Crystal  Symmetry  System  Method  Remark  Result
Ag₁₂CuIn₃  P4/mmm, No. 123  neutral Ag vacancy defect (Vac_Ag) (site 1 of 5), 32 atoms per supercell  DFT (PBEsol)  -  density of states within about 0.4 eV of the Fermi level 0.306 states/eV per atom
Sn2Se3  Pnma  (001) surface, 7.1 Å film  DFT (r2SCAN)  -  electron affinity 4.69 eV
NiAgAl₂  P4/mmm, No. 123  Co substituting for Ni (Co_Ni), 1 out of 8  DFT (LDA)  doubtful  density of states within about 0.4 eV of the Fermi level 0.308 states/eV per atom
Ca₆As₃O₂  I4/mmm, No. 139  neutral Ca interstitial (Caᵢ), 33-site supercell, all Δμ = 0 relative to the elemental phases  PET-OMat-S (machine-learned potential)  -  formation energy -1.65 eV
Sn₄Si₄C₅Ge₃  P1, No. 1  neutral Si vacancy defect (Vac_Si) (site 1 of 4), 32 atoms per supercell  DFT (LDA)  -  density of states within about 0.4 eV of the Fermi level 0.164 states/eV per atom
Li₂Bi₂SeS  Pm, No. 6  -  SOGGA  -  calculated band gap 0.00 eV
YAgSeTe  Cmm2, No. 35  neutral Y vacancy defect (Vac_Y) (next to 4 Se and 2 Te), 32-site supercell, all Δμ = 0 relative to the elemental phases  DFT (r2SCAN)  -  formation energy 6.95 eV
ZnCd2Hg2Se2Te3  Cm  -  Stillinger-Weber (force field)  -  bulk modulus 49 GPa